PdIn2 [R-3m], in the AgIn2 lattice / r²SCAN (remark: without LO-TO splitting) / highest zone-center phonon 121 cm⁻¹